First-principles data

According to HSE06 with spin–orbit coupling, electrons in the conduction band of O8 Ti3 Zn2 [C2/m] has a S (900 K, doping 1e+18 cm⁻³) of -730 uV/K, a S (900 K, doping 1e+19 cm⁻³) of -532 uV/K, a S (900 K, doping 1e+20 cm⁻³) of -336 uV/K and a S (900 K, doping 1e+21 cm⁻³) of -163 uV/K.

According to r2SCAN with spin–orbit coupling, hole-type charge carriers in La2 S6 Sc1 Y1 [P2₁/c] has a S (900 K, doping 1e+18 cm⁻³) of 641 uV/K, a S (900 K, doping 1e+19 cm⁻³) of 443 uV/K, a S (900 K, doping 1e+20 cm⁻³) of 255 uV/K and a S (900 K, doping 1e+21 cm⁻³) of 110 uV/K.

At the HSE06 with spin–orbit coupling level, hole-type charge carriers in ordered Sr₀.₇₅Ca₀.₂₅Se [Cmmm] shows a S (900 K, doping 1e+18 cm⁻³) of 647 uV/K, a S (900 K, doping 1e+19 cm⁻³) of 449 uV/K, a S (900 K, doping 1e+20 cm⁻³) of 257 uV/K and a S (900 K, doping 1e+21 cm⁻³) of 105 uV/K.

According to r2SCAN with spin–orbit coupling, hole-type charge carriers in y-Y₂Si₂O₇ has a S (900 K, doping 1e+18 cm⁻³) of 807 uV/K, a S (900 K, doping 1e+19 cm⁻³) of 608 uV/K, a S (900 K, doping 1e+20 cm⁻³) of 410 uV/K and a S (900 K, doping 1e+21 cm⁻³) of 218 uV/K.

At the HSE06 with spin–orbit coupling level, hole-type charge carriers in orthorhombic Bi₂Se₃ [Pnma] shows a S (900 K, doping 1e+18 cm⁻³) of 256 uV/K, a S (900 K, doping 1e+19 cm⁻³) of 524 uV/K, a S (900 K, doping 1e+20 cm⁻³) of 338 uV/K and a S (900 K, doping 1e+21 cm⁻³) of 152 uV/K.

According to HSE06 with spin–orbit coupling, hole-type charge carriers in rhombohedral Bi [R3̄m] has a S (900 K, doping 1e+18 cm⁻³) of -22 uV/K, a S (900 K, doping 1e+19 cm⁻³) of -9 uV/K, a S (900 K, doping 1e+20 cm⁻³) of 115 uV/K and a S (900 K, doping 1e+21 cm⁻³) of 148 uV/K.

At the HSE06 with spin–orbit coupling level, hole-type charge carriers in Bi1 Cl1 Te1 [P6₃mc] shows a S (900 K, doping 1e+18 cm⁻³) of 351 uV/K, a S (900 K, doping 1e+19 cm⁻³) of 361 uV/K, a S (900 K, doping 1e+20 cm⁻³) of 190 uV/K and a S (900 K, doping 1e+21 cm⁻³) of 97 uV/K.

According to HSE06 with spin–orbit coupling, electrons in the conduction band of Al1 As1 has a S (900 K, doping 1e+18 cm⁻³) of -604 uV/K, a S (900 K, doping 1e+19 cm⁻³) of -406 uV/K, a S (900 K, doping 1e+20 cm⁻³) of -217 uV/K and a S (900 K, doping 1e+21 cm⁻³) of -83 uV/K.